Computed values

Y3IrGa3 [C2/m] by r2SCAN -> shear modulus G 47 GPa, Young's modulus E 120 GPa
HfSc₅N₅ [C2/m] by r2SCAN -> shear modulus G 146 GPa, Young's modulus E 350 GPa
Sc₆BiSe₅ [C2/m] by r2SCAN -> shear modulus G 44 GPa, Young's modulus E 112 GPa
Tb₂SbO₂ [I4/mmm] by r2SCAN -> shear modulus G 37 GPa, Young's modulus E 97 GPa